Simulation summary

According to r2SCAN, TlYTe2 (R-3m) (temperature: 900, carriers: electrons, doping: 19) has an AMSET n-type PF_best/PF_worst at 900 K and the optimal doping for the best axis of 28.5, a peak n-type ZT at 900 K with an assumed lattice thermal conductivity of 0.98, a CBM deformation potential E_def of 2.0 eV and a high-frequency dielectric constant used as input to AMSET of 8.9.
At the r2SCAN level, PbSnO3 (R-3) (temperature: 900, carriers: electrons, doping: 19) shows an AMSET n-type PF_best/PF_worst at 900 K and the optimal doping for the best axis of 1.1, a peak n-type ZT at 900 K with an assumed lattice thermal conductivity of 0.50, a CBM deformation potential E_def of 2.1 eV and a high-frequency dielectric constant used as input to AMSET of 4.5.
At the r2SCAN level, Lu2UO6 (P321) (temperature: 900, carriers: electrons, doping: 19) shows an AMSET n-type PF_best/PF_worst at 900 K and the optimal doping for the best axis of 255.6, a peak n-type ZT at 900 K with an assumed lattice thermal conductivity of 0.03, a CBM deformation potential E_def of 0.7 eV, a high-frequency dielectric constant used as input to AMSET of 4.4, a zero-frequency dielectric constant ε(0) given to AMSET of 14.0 and a ħω_po of 60 meV.
At the r2SCAN level, sulvanite-type Cu3VTe4 (P-43m) (temperature: 900, carriers: electrons, doping: 19) shows an AMSET n-type PF_best/PF_worst at 900 K and the optimal doping for the best axis of 1.0, a peak n-type ZT at 900 K with an assumed lattice thermal conductivity of 1.79, a CBM deformation potential E_def of 1.2 eV and a high-frequency dielectric constant used as input to AMSET of 10.7.